Crystal; Symmetry; Case; Functional; Remark; Result; measured
CaMgO4; P21/c; (001) surface, 7.8 Å film; DFT-PBE; -; conduction band minimum below the vacuum level 1.35 eV; -
MnSe; Fm-3m; (001) surface, 7.9 Å film; DFT-PBEsol; not the ground state; surface formation energy 0.44 J m-2; -
lithium niobium oxide LiNb2O5; #10; -; DFT-PBEsol; -; density of states within about 0.4 eV of the Fermi energy 0.190 states/eV per atom; -
gold copper oxide AuCuO; #67; neutral interstitial Cu, 24-atom cell; DFT-PBE; -; "computed widest gap in the density of states around EF 0.434 eV; computed ε(lowest unoccupied) − ε(highest occupied) 0.000 eV"; -
SnGeSSe3; P3m1; neutral Se-on-Sn antisite, 24-atom cell, from the pure elements; PBE+D3(BJ); -; formation energy 1.34 eV; -
GaF3; R-3c; -; HSE06@PBE; -; "computed widest gap in the density of states around EF 6.829 eV; computed ε(lowest unoccupied) − ε(highest occupied) 6.829 eV"; band gap = 9.6 eV (rhombohedral)
epsilon-FeSi(001) slab; #198; 4.4 Å film; DFT-PBE; doubtful: it includes the strain energy of another functional's geometry; surface formation energy 2.40 J m-2; -
FeCoPdNi; Pmmm; -; EAM (force field); -; "GH 52.61 GPa; E_VRH 141.8 GPa; isotropic Poisson ratio (VRH) 0.348"; -
AsIn2P(11-20) slab; #166; 7.8 Å film; DFT-PBE; doubtful: the k-mesh, or the interpolation on it, may be too coarse; density of states within about 0.2 eV of the Fermi energy 0.447 states/eV per atom; -
lead tin sulfide PbSnS2; #166; (11-20) facet, 4.2 Å film; HSEsol; -; computed lowest direct bandgap 2.190 eV; -
tin silicide SnSi3; #160; (11-20) facet, 8.1 Å film, hydrogen-capped; HSE06@PBE; -; computed lowest direct bandgap 1.757 eV; -
As3I3Te2W4; #6; sheet, 1 layer; PBE+D3(BJ); -; formation energy per atom 0.17 eV per atom; -
FeGeTe4Tl2(100) slab; #121; 12.3 Å film; DFT-PBEsol; -; surface formation energy 0.20 J m-2; -
Pb5S4Se; Immm; (100) surface, 6.4 Å film; DFT-PBE; -; surface formation energy 0.51 J m-2; -
MgN6Si3Zn2; #8; -; PBE+D3(BJ); -; volume 10.6 A^3/atom; -
magnesium zinc selenide MgZnSe2; #156; (11-20) facet, 4.1 Å film; DFT-PBE; -; conduction band minimum below the vacuum level 3.34 eV; -